Calculated properties

PBEsol ΔSCF on r2SCAN+rVV10 geometries run on hydroxylated monoclinic HfO2(-111), with 2.3 terminal OH and 2.3 bridging OH per nm², Hf atom (in C13H17HfO; bonded to O and 10 C, and to O of the surface) of the adsorbed product of the step O-H* + Hf(MeCp)2Me(OMe) → O-Hf(MeCp)2(OMe)* + CH4, coverage 0.76 per nm² (remark: its lab check passed, but had no case like this; the product may have lower forms; less sure for a transition metal in a compound) finished: hafnium 4f7/2 core-electron binding energy shift (ΔCEBE) from the same level in the substrate = 0.15 eV
PBEsol ΔSCF on r2SCAN+rVV10 geometries run on α-cristobalite SiO2(101) slab with single (Q3) silanols at a coverage of 4.9 nm⁻², Hf atom (in C7H12HfNS; bonded to N, 5 C and S, and to O of the surface) of the adsorbed product of the step O-Hf(C5H5)(NMe2)2* + H2S → O-Hf(C5H5)(NMe2)(SH)* + HNMe2 (earlier: HfCp(NMe2)3 binds at O-H and loses NMe2 as HNMe2), surface coverage 0.61 nm⁻² (remark: not checked against measurements; the product may have lower forms; less sure for a transition metal in a compound) finished: Hf 4f7/2 core-electron binding energy shift (ΔCEBE) from Hf attached to 3 N and 5 C in gaseous (C5H5)Hf[N(CH3)2]3 = 1.20 eV